a-InGaZnO4, In atom (with a share of the trapped electrons; neighbours O at 2.07, 2.19, 2.33 and 2.43 Å; nearest metal In at 2.92 Å; 2.65 Å from the defect) at interstitial H (charge -1; as a hydroxyl; nearest metals Zn at 2.4 Å, Ga at 2.6 Å, In at 2.6 Å, In at 2.9 Å and Zn at 3.2 Å)
functional: r2SCAN meta-GGA
remark: a learned potential made the glass; it may ionize in a larger cell; metals trap two of the electrons, and in HSE06 such forms are almost never as stable as charge +1; includes a lasting rearrangement of the glass
defect-induced increase in the s-electron population of the atom's sphere: 0.15